HfNbSn [I4/mmm] was studied in r2SCAN, where its modulus of the niobium nuclear quadrupole coupling e²Qq/h equals 39.3 MHz, its highest nuclear quadrupole resonance frequency of niobium equals 6.45 MHz, its electric field gradient Vzz at Sn equals -3.13 ×10²¹ V/m² and its (Vxx − Vyy)/Vzz at the Sn site equals 0.00.
SrCaNi4Sn2 [P-6m2] was studied in r2SCAN, where its modulus of the calcium nuclear quadrupole coupling e²Qq/h equals 3.52 MHz, its highest nuclear quadrupole resonance frequency of calcium equals 0.753 MHz, its electric field gradient Vzz at Sn equals 22.5 ×10²¹ V/m² and its (Vxx − Vyy)/Vzz at the Sn site equals 0.00.